DFT results

PET-MAD-S 1.6 (machine-learned potential) predicts that the (100) surface of FrCuF3 in I4/mcm (6.6 Å film) has an E_surf of 0.36 J m-2.
r2SCAN meta-GGA predicts that the (001) face of Ti8Zn in No. 139 (7.8 Å slab) has an E_surf of 1.81 J m-2.
r2SCAN meta-GGA gives the (110) face of FeCoGaSi in No. 216 (3.9 Å slab) (remark: doubtful: the cells may be in different spin or electronic states, so their differences needn't come from the stated change) an E_surf of 1.28 J m-2.
DFT-LDA gives the (110) surface of Ge3Se4 in C2/m (3.6 Å film) (remark: doubtful: it includes the strain energy of another functional's geometry) an E_surf of 0.42 J m-2.
HSE06 hybrid DFT gives the (11-20) face of CaAg2S2 in No. 164 (6.2 Å slab) an E_surf of 0.63 J m-2.
PBEsol+D3(BJ) gives the (010) face of AgCd2GaSe4 in No. 8 (4.2 Å slab) (remark: doubtful: it includes the strain energy of another functional's geometry) an E_surf of 0.50 J m-2.
DFT-LDA predicts that the (11-20) face of Fe7Co in No. 187 (4.9 Å slab) (remark: doubtful: it includes the strain energy of another functional's geometry) has an E_surf of 4.96 J m-2.
GGA-PBEsol predicts that the (110) surface of Ti3RhZn2 in P4mm (6.6 Å film) has an E_surf of 1.98 J m-2.